DFT results

Gd2O3 (No. 11); BEEF-vdW, with faces that a learned potential relaxed and DFT didn't; energy of formation of a 5 nm nanocrystal based on surface slabs optimised with an ML potential instead of DFT: -3.273 eV/atom
AlHfSc (No. 65); r²SCAN; atomic volume: 20.2 Å3/atom
V2CrBeB2O12 (No. 5); HSE06; calculated band gap: 3.36 eV
Cu2Ag5I8 (No. 111); r²SCAN; net spin moment: 0.00 Bohr magnetons per atom
IrV2B2 (No. 58); r²SCAN; calculated density: 10.36 g cm⁻³; formation energy with respect to competing phases: 48 meV/atom; E_coh per atom: 6.50 eV/atom; density of states at the Fermi level: 0.50 per eV per atom
Nb6I13F (010) (No. 36); r2SCAN+rVV10; ionization potential: 5.31 eV
GaSc7N7 (No. 63); r²SCAN; net spin moment: 0.00 Bohr magnetons per atom
Cu3RhCa2 (No. 166); r²SCAN; atomic volume: 16.8 Å3/atom
Co3NiBe2Si2 (Pn-3m); r²SCAN; formation energy per atom: -0.49 eV/atom
YHfF7 (P21); r²SCAN; rigidity modulus: 33 GPa; Young's modulus: 82 GPa
Pd17La2Sr5 (No. 35), neutral vacant palladium site, Pd-rich growth conditions; r²SCAN; formation energy: 0.16 eV
TaTi4C3N2 (No. 139); r²SCAN; bulk modulus B0: 293 GPa
CoLaGe (No. 129), spin-restricted; r²SCAN; formation energy per atom: -0.54 eV/atom
PdP4F12 (111) (No. 217); r2SCAN+rVV10; surface energy per unit area: 0.12 J m-2
ordered Ge0.125Si0.875 (No. 121); r2SCAN+rVV10; calculated minimum direct band gap: 0.84 eV
Al2MgGeP4 (No. 7); HSE06; calculated band gap: 1.88 eV